Calculated properties

Q: What does r2SCAN give for BaGaPd (space group No. 12)?
A: The number of 5p electrons per barium atom in filled states is 6.0, the EF-referenced center of mass of the occupied Ba 5p partial DOS is -13.95 eV, the number of 4d electrons per palladium atom in filled states is 9.4, the EF-referenced center of mass of the occupied Pd 4d partial DOS is -3.14 eV, the number of 4s electrons per gallium atom in filled states is 1.5 and the EF-referenced center of mass of the occupied Ga 4s partial DOS is -6.00 eV.